Computed values

At the r²SCAN level, hexagonal Sc8Te [P-62m, No. 189] shows a plasma energy of 2.4 eV, a root mean square Fermi speed of 0.23 ×10⁶ m/s, a states of both spins at Fermi level of 1.03 per eV per atom, an electron phonon coupling lambda of 0.38, a transport electron phonon coupling of 0.53 and a phonon energy below which half of the transport coupling lies of 15 meV.
According to r²SCAN, orthorhombic PrNiGa [Pnma, No. 62] has a plasma energy of 2.8 eV, a root mean square Fermi speed of 0.31 ×10⁶ m/s, a states of both spins at Fermi level of 0.60 per eV per atom, an electron phonon coupling lambda of 0.56, a transport electron phonon coupling of 0.56 and a phonon energy below which half of the transport coupling lies of 11 meV.